compound  symmetry  case  theory  ΔE_ads of undissociated H2 at the r²SCAN level [eV]
MgGeP2  I-42d  (110) surface  r²SCAN  -0.14
Y4GeN3  P6_3/mmc, #194  (21-30) slab  r²SCAN  -0.22
Ti3SnO8  P2/m, #10  (1 0 0) slab  r²SCAN  -0.12
ordered Mg0.25Hg0.25Zn0.5S  I-42m, #121  (1 1 0) slab  r²SCAN  -0.07
Dy2Er3S7  C2/m, #12  (0 0 1) slab  r²SCAN  -0.19
LaCoGeN  P4/nmm, #129  (0 0 1) slab  r²SCAN  -0.11
Sc4AlN3  P6_3/mmc, #194  (10-10) slab  r²SCAN  -0.09
PdCuH  P4/nmm, #129  (1 0 1) slab  r²SCAN  -0.15
Pr2ZnBi4  P-4m2, #115  (1 1 2) slab  r²SCAN  -0.17
chalcopyrite MgGeAs2  -  (1 0 2) slab  r²SCAN  -0.11
Sc3SiSe2  Immm  (103) surface  r²SCAN  -0.24
Sc3AsTe2  C2/m, #12  (1 0 -1) slab  r²SCAN  -0.19
rock-salt LaS  -  (1 0 0) slab  r²SCAN  -0.10
Hf4BN3  Pm-3m, #221  (1 0 0) slab  r²SCAN  -0.21
Sc5ZrN6  C2/m, #12  (1 3 1) slab  r²SCAN  -0.09
Nb3AlC2  P6_3/mmc, #194  (0001) slab  r²SCAN  -0.66
Ca2BiF2  I4/mmm, #139  (1 0 2) slab  r²SCAN  -0.08
Y5Ge3  P6_3/mcm, #193  (0001) slab  r²SCAN  -0.14
C49 ZrSi2  -  (0 2 1) slab  r²SCAN  -0.09
Sc6As2S  C2/m, #12  (3 1 0) slab  r²SCAN  -0.21
Y5HfN6  C2/m  (131) surface  r²SCAN  -0.12
HfTeO5  C2/c, #15  (1 1 -2) slab  r²SCAN  -0.20
K2Hg3Ge2S8  Aea2  (210) surface  r²SCAN  -0.08
Sc2TaCo5B2  P4/mbm  (201) surface  r²SCAN  -0.13